| Compound | Space group | System | Functional | Remark | Energy of formation [eV] |
|---|---|---|---|---|---|
| ThCr2Si2-type BaRu2As2 | - | neutral V_{Ba}, 25-atom host supercell, chemical potentials taken from the elemental phases | DFT-PBE | - | 2.9 |
| O3-NaTiO2 | - | neutral Na_{Ti}, 28-atom host supercell, chemical potentials taken from the elemental phases | DFT-PBE | - | 0.6 |
| stishovite (SiO2) | P42/mnm | neutral O vacancy, under -3.6% of biaxial strain in the (001) plane, 24-atom cell, Si-rich | DFT-r2SCAN | doubtful: it includes the strain energy of another functional's geometry | 2.6 |
| CdHgSSe | R3m | neutral S_{Se}, 28-atom host supercell, chemical potentials taken from the elemental phases | PET-OMat-S (machine-learned potential) | - | 0.1 |
| In2ScAlO6 | P-6m2 | neutral V_{O} (next to 3 Al), 40-atom host supercell, chemical potentials taken from the elemental phases | PW91 | doubtful: it includes the strain energy of another functional's geometry | 6.1 |
| Cd5ZnO6 | P-3m1 | neutral Zn_{Cd} (site 2 of 3), 36-atom host supercell, chemical potentials taken from the elemental phases | MACE-MPA-0 (machine-learned potential) | - | -0.3 |
| β-NiH | - | neutral V_{H}, 32-atom host supercell, H-rich regime | RPBE | - | 0.2 |
| VSi2 | P3_112 | neutral Vac_{Si}, 27-atom host supercell, Si-rich regime | DFT-PBE | - | 2.3 |
| In2PAs | P-4m2 | neutral In-on-As antisite, 32-atom cell, from the pure elements | RPBE | doubtful: it includes the strain energy of another functional's geometry | 2.3 |
| SnSiO4 | Cmmm | neutral V_{O} (next to 1 Si and 2 Sn), +2% equibiaxial strain parallel to (001) ({001} of the underlying tetragonal lattice), 24-atom simulation cell, pure elements as reservoirs | SevenNet-l3i5 (machine-learned potential) | - | 3.3 |
| CdZn5O6 | P3m1 | neutral V_{O} (site 6 of 6), 36-atom host supercell, chemical potentials taken from the elemental phases | MACE-MPA-0 (machine-learned potential) | - | 4.3 |
| GaB3P4 | P-43m | neutral Ga vacancy, 32-atom cell, from the pure elements | PBE+D2 | doubtful: it includes the strain energy of another functional's geometry | 3.1 |